At the r2SCAN level, Rb2BaPu2O7 (I4/mmm) shows an electron mass (in the ab plane) of 44 m_e.
At the r2SCAN level, KOsTeO6 (P312, no. 149) shows an electron mass (in the ab plane) of 1.2 m_e.
At the r2SCAN level, Cu2OF2 (Fddd, no. 70) shows an electron mass (along a) of 6.9 m_e, an electron mass (along b) of 27 m_e and an electron mass (along c) of 34 m_e.
At the r²SCAN+U+rVV10 level, zinc iron iodide (ZnFeI4) (I-4, no. 82) shows an electron mass (in the ab plane) of 24 m_e and an electron mass (along c) of 23 m_e.